1. NaTaN$_{2}$ [No. 166]: r2SCAN+rVV10 shear modulus G 111 GPa, Young's modulus 267 GPa
2. Mg$_{3}$MoO$_{6}$ [No. 148]: an independent-particle absorption spectrum (r2SCAN, shifted to HSE06's gap) (remark: by direct transitions alone, 0.12 eV above the indirect gap) photon energy at α = 1 × 10⁴ cm⁻¹ 3.94 eV
3. NbNiAs$_{2}$ [No. 62], gap: HSE06: an index that was given by hand (remark: with an index that was given by hand) mask ΔBF between two pitches 7.6 nm, absorber thickness for OD = 3 at λ = 193 nm 51 nm, contrast for dense lines and spaces on the mask 94.6 %, film refractive index at 193 nm 1.66, 193 nm k value of the film 2.10
4. MnRh$_{3}$ [No. 221], (100) face: r2SCAN meta-GGA surface energy σ 2.4 J/m2
5. MnCoGa [No. 156], (01$\bar{1}$2) face: r2SCAN meta-GGA surface energy σ 1.7 J/m2
6. Nb$_{5}$Ga$_{3}$ [No. 140], (111) face: DFT (PBEsol) work function 4.2 eV
7. NiZn$_{4}$ [No. 87]: phonons alone in r2SCAN, at 300 K electron MFP at 300 K (r²SCAN, incl. SOC correction if any) 16.7 nm, resistivity due to electron-phonon scattering at 300 K 7.82 uOhm cm
8. In$_{2}$Te$_{2}$S [No. 9], temperature: 300: derived from AMSET without the carriers' screening of phonons (r2SCAN's bands fitted to HSE06's, with spin-orbit coupling), and from the phonons' Boltzmann equation (r2SCAN+rVV10) figure of merit zT at 600 K and optimal electron doping, with κ$_{l}$ scaled from its 300 K value 0.203
9. AgIn2AsTe2 [I-4m2]: G₀W₀@r2SCAN, with spin-orbit coupling where it matters, at 300 K m*$_{DOS}$ (holes, G0W0) 0.27 m₀
10. LaCu$_{2}$Ga$_{2}$ [No. 139]: r2SCAN meta-GGA E$_{form}$ -0.5 eV per atom
11. indium(II) telluride (InTe) [No. 194], temperature: 600, bands: hse06, carriers: holes, doping: 19: strained cells' stresses (r2SCAN+rVV10) P-wave modulus (AMSET input) 40 GPa
12. Cu$_{2}$HgIn$_{2}$S$_{5}$ [No. 20]: HSE06 hybrid DFT calculated energy gap 1.1 eV
13. La$_{4}$Bi$_{2}$O$_{9}$ [No. 1]: r2SCANh, of the electrons alone, at long wavelengths birefringence 0.108, n 1.971
14. Ba$_{7}$In$_{3}$O$_{2}$ [No. 139], wavelength: 555, thickness: 200: r2SCAN+rVV10, from the optical spectrum free-carrier plasma frequency ω$_{p}$ 1.69 eV
15. Ca$_{5}$Al$_{2}$ [No. 72]: r2SCAN meta-GGA shear modulus G 20 GPa, Young's modulus 48 GPa
16. SrAu$_{2}$GeSe$_{4}$ [No. 23]: r2SCAN meta-GGA crystal density 6.60 g/cm³, formation energy with respect to competing phases 15 meV atom⁻¹, E$_{coh}$ 3.56 eV per atom